DFT results

compound  symmetry  theory  calculated bandgap [eV]
Ba2SBr2  R-3m  evGW0@r²SCAN  5.41
MgSn2O3  P4mm  HSE06+D3(BJ)  1.86